Simulation summary

ReMoS₂Se₂ (space group P3m1, No. 156) was studied in DFT-PBE, where its DOS near EF (about ±0.2 eV) equals 0.470 states/eV per atom.